Formula; System; Theory; Remark; Result
formation of cyclo[CH2CH2CH2CH2CH2CH2CHCH]* and H* from cyclo[CH2CH2CH2CH2CH2CH2CH2CH]* on the Rh(211) facet; -; optB88-vdW//rev-vdW-DF2; the same calculation in rev-vdW-DF2 missed its lab check; barrier height from the adsorbed reactant to the transition state 0.14 eV
elementary step CF3C(O)CC(CF3)O* + * → CC(CF3)O* + CF3CO* on Ir(111); -; r2SCAN+rVV10//rev-vdW-DF2; the same calculation in rev-vdW-DF2 missed its lab check; barrier height from the adsorbed reactant to the transition state 0.56 eV
splitting of Al(CH3)3* into Al(CH3)2* and CH3* on the Al3Ta(110) surface with aluminum as the outermost layer; -; RPBE//rev-vdW-DF2; the saddle is mainly another motion than the bond's breaking; "barrier height from the adsorbed reactant to the transition state 0.27 eV; TS energy vs. gas-phase reactant 0.01 eV"
the reaction Al(acac)I2* → Al(acac)I* + I* on Al/Ni-terminated NiAl(110); acac: acetylacetonate; RPBE//rev-vdW-DF2; the reactant is unbound in this method, so this means little; barrier height from the adsorbed reactant to the transition state 0.21 eV
*SiHF → *SiH + *F on the Co/Si-terminated CoSi(100) facet; -; RPBE//rev-vdW-DF2; -; barrier height from the adsorbed reactant to the transition state 0.62 eV
formation of cyclo[C(C)CHCHCHCHCH]* and H* from cyclo[C(CH)CHCHCHCHCH]* on the Mo(110) facet; -; r2SCAN+rVV10//rev-vdW-DF2; the same calculation in rev-vdW-DF2 missed its lab check; barrier height from the adsorbed reactant to the transition state 0.61 eV
elementary step SiFCH3* + * → SiCH3* + F* on tetragonal WSi2(112) with Si termination; -; RPBE//rev-vdW-DF2; the surface itself rearranges; barrier height from the adsorbed reactant to the transition state 0.68 eV
cyclo[C(CH2CH3)(SiCl3)CHCHCHCH]* → cyclo[C(CH2CH3)(SiCl2)CHCHCHCH]* + Cl* on Ni-terminated δ-Ni2Si(100) (axes b < a < c); -; optB88-vdW//rev-vdW-DF2; the same calculation in rev-vdW-DF2 missed its lab check; "barrier height from the adsorbed reactant to the transition state 0.73 eV; TS energy vs. gas-phase reactant -1.26 eV"